First-principles data

Formula; Space group; System; Functional; Remark; Surface energy γ [J/m²]
Hf2CoAu(1 0 0) surface; #11; film thickness 10.0 Å; MS-PBEl; doubtful: it includes the strain energy of another functional's geometry; 1.78